| Crystal | Method | Remark | φ_Bn [eV] | φ_Bp [eV] | expt. |
|---|---|---|---|---|---|
| hexagonal LaCu2(10-11)/orthorhombic AlGaN2(010) [wurtzite (10-10)] interface | r2SCAN+rVV10 with HSE06 band edges | this method failed a lab check: a barrier's change between two metals on one substrate | 2.17 | 2.22 | - |
| cubic Al(100)/trigonal La2O3(0001) interface, coincidence cell 2 | r2SCAN+rVV10 with HSE06 band edges | this method failed a lab check: a barrier's change between two metals on one substrate | 1.48 | 3.79 | - |
| orthorhombic PtSi(100)/cubic ZnS(110) interface | r2SCAN+rVV10 with HSE06 band edges | this method failed a lab check: a barrier's change between two metals on one substrate | 1.59 | 1.81 | - |
| cubic Pt(111)/hexagonal MoTe2(0001) interface | r2SCAN+rVV10 with HSE06 band edges | this method failed a lab check: a barrier's change between two metals on one substrate | 0.536 | 0.672 | Pt on MoTe2: Schottky barrier for holes 0.04 eV (few-layer flake, back-gated transistor contact, thermionic emission) |
| I4/mmm In(101) on P-3m1 Mg3Sb2(0001) | r2SCAN+rVV10 with HSE06 band edges | this method failed a lab check: a barrier's change between two metals on one substrate | 0.304 | 0.214 | - |
| P63/mmc Ti2AlN(0001) on Cm AlGa3N4(010) [wurtzite (11-20)] | r2SCAN+rVV10 with HSE06 band edges | this method failed a lab check: a barrier's change between two metals on one substrate | 1.00 | 2.73 | - |
| NiSi2(110) contact to ML SnSe | r2SCAN+rVV10 with HSE06 band edges | this method failed a lab check: a barrier's change between two contacts, against spectra | 0.913 | 0.632 | - |
| cubic Al(111)/cubic RbBr(100) interface | r2SCAN+rVV10 with HSE06 band edges | this method failed a lab check: a barrier's change between two metals on one substrate | 2.30 | 3.06 | - |